Computed values

Compound; Symmetry; System; Method; Remark; Result; measured
Hf2NbMo3 intermetallic; No. 166; +1% biaxial strain in the (0001) plane; GGA-PBEsol; -; cell volume per atom 18 Å³/atom; -
HfFe2 intermetallic; No. 227; on the lattice of HfMo2; PBEsol+DMFT; -; calculated bandgap 0.0 eV; -
Sn2Zn4SSe5; No. 8; -; PET-MAD-S 1.6 (machine-learned potential); -; cell volume per atom 26 Å³/atom; -
Sr2ScTaO6; P4/mmm; -; PET-MAD-S 1.6 (machine-learned potential); -; cell volume per atom 13 Å³/atom; -
gadolinium tantalum niobium oxide (Gd2TaNbO8); No. 3; -; HSE03; -; calculated bandgap 4.8 eV; -
CBrN; No. 59; -; LDA; doubtful: it relaxed to a cell whose proportions differ from the given one's by over 8%; E_form 0.4 eV atom⁻¹; formation enthalpy = 33.58 kcal/mol (298 K)
BaSrCrNbO6; No. 216; spins ferromagnetic; GGA-PBEsol; -; E_form -2.9 eV atom⁻¹; -
Ca2SmIr intermetallic; No. 63; -; GGA-PBEsol; -; cell volume per atom 29 Å³/atom; -
Au2In2S3Te; No. 5; -; GGA-PBEsol; doubtful; mean nearest-neighbour (NN) spacing 2.434 angstrom; -
Sc3Ru2Fe intermetallic; No. 123; at 12 GPa; GGA-PBEsol; -; calculated bandgap 0.0 eV; -
hafnium manganese phosphide (HfMn2P2); No. 139; -; SevenNet-l3i5 (machine-learned potential); doubtful: it relaxed to a cell whose proportions differ from the given one's by over 8%; cell volume per atom 14 Å³/atom; -
lanthanum cobalt platinum germanide (La2CoPt3Ge4); No. 115; spins alternating (110) planes; r²SCAN; -; total magnetic moment per atom 0.0 μB/atom; -
C4H8N3O4As; No. 1; at 1 GPa; rev-vdW-DF2; doubtful; hole effective mass (harmonic mean over directions) 4.323 mₑ; -
tantalum cobalt silicide (TaCo3Si5); No. 44; -; MACE-MPA-0 (machine-learned potential); -; E_form -0.4 eV atom⁻¹; -
magnesium nickel platinum sulfide (Mg4NiPtS8); No. 12; +0.8% uniaxial strain along [100]; PBEsol+DMFT; -; "largest local d moment surviving at long times in the paramagnet 0.166 μB; largest instantaneous d-shell magnetic moment 1.136 μB; quasiparticle mass renormalization 1.112"; -
Sn2Si4C3Ge3; No. 25; -1% biaxial strain in the (010) plane; r²SCAN; -; "longest center-to-vertex distance in the Sn coordination polyhedron 2.238 angstrom; strain perpendicular to the (010) plane 0.591 %"; -
Co4Au; I4/m; spins alternating (001) planes; GGA-PBEsol; -; cell volume per atom 11 Å³/atom; -
indium gallium zinc oxide; No. 160; +3% biaxial strain in the (11-20) plane; GAM; -; cell volume per atom 13 Å³/atom; -
Cd3Zn3S2Se4; No. 156; -; LDA; -; calculated minimum direct band gap 0.760 eV; -
MnCo5Ga2; I4/mmm; +2% biaxial strain in the (110) plane, other dimensions held; GGA-PBEsol; -; "D(E) averaged from about 0.2 eV below to about 0.2 eV above EF 0.785 states/eV per atom; electron spin polarization in an energy window around EF -33.64 %; maximum atom-resolved spin moment 2.799 μB; strain energy 11.37 meV/atom; direction-averaged in-plane stress σip (positive for tension) 8.008 GPa"; -
aluminum copper silver oxide (Al2CuAgO4); No. 187; -; GGA-PBEsol; -; bulk elastic modulus 176 GPa; -
molybdenum palladium nickel germanide (MoPdNi2Ge2); No. 99; +3.6% shear strain between [110] and [001]; r²SCAN; -; "mean nearest-neighbour (NN) spacing 2.417 angstrom; shortest bond length from Ge to its first coordination sphere 2.364 angstrom; longest center-to-vertex distance in the Ge coordination polyhedron 2.652 angstrom"; -
IrAg6 intermetallic; No. 139; -; PET-OMat-S (machine-learned potential); -; bulk elastic modulus 108 GPa; -
calcium cadmium vanadium oxide (CaCdV2O7); No. 5; -; r²SCAN; -; bulk elastic modulus 86 GPa; -
RbTe; Pbam; +1.6% uniaxial strain along [100]; r²SCAN; -; cell volume per atom 41 Å³/atom; -
Co3AgCu4In4 intermetallic; No. 156; -; r²SCAN; -; "D(E) averaged from about 0.4 eV below to about 0.4 eV above EF 0.461 states/eV per atom; electron spin polarization in an energy window around EF -42.25 %; maximum atom-resolved spin moment 1.904 μB"; -
scheelite-type barium tungsten oxide; -; -; M05; -; calculated bandgap 7.6 eV; -
Cu2CoGeTe4; No. 121; -; GGA-PBEsol; not the ground state; "D(E) averaged from about 0.2 eV below to about 0.2 eV above EF 0.661 states/eV per atom; electron spin polarization in an energy window around EF -25.72 %; maximum atom-resolved spin moment 1.250 μB"; -
YLuSi2O7; C2; -; r²SCAN; -; "mass per unit volume 5.089 g/cm³; mean nearest-neighbour (NN) spacing 1.737 angstrom; lattice parameter along the a axis 6.829 angstrom; unit-cell parameter b 8.915 angstrom; c lattice constant 4.733 angstrom; conventional unit-cell parameter β 101.9 degrees"; -
HfZrTaNbSn2; C2; -; r2SCAN+SOC; -; cell volume per atom 21 Å³/atom; -
tungsten molybdenum vanadium telluride (W2MoVTe8); No. 156; +1.5% biaxial strain in the (0001) plane, other dimensions held; r2SCAN+rVV10; -; calculated bandgap 0.0 eV; -
tungsten germanide (WGe); No. 129; -; r²SCAN; -; "D(E) averaged from about 0.2 eV below to about 0.2 eV above EF 0.187 states/eV per atom; average band velocity magnitude at EF 4.545 10⁵ m/s; polycrystalline shear modulus in the Voigt-Reuss-Hill approximation 147.3 GPa; aggregate Young's modulus Y (VRH) 359.7 GPa; elastic stiffness c11 351.1 GPa; elastic stiffness c12 167.3 GPa"; -